yttrium at the coincidence-lattice interface between the (001) faces of Mo and TiN, minimum-energy site, areal solute density 1/0.79 nm⁻², commensurate 8:9 surface cells, θ = 45°, ε(TiN) = -0.7%, -0.7%
functional: r2SCAN meta-GGA
remark: an idealized interface, with no sites tried inside the TiN
solute-to-nearest-N distance for the Y solute: 2.39 Å
solute-to-nearest-Mo distance for the Y solute: 2.95 Å
solute-to-nearest-Ti distance for the Y solute: 3.18 Å
net Bader charge of the Y solute: 1.53 e
Hirshfeld magnetic moment of the yttrium solute: 0.00 μ_B
V_Voronoi of the Y solute: 19.2 Å3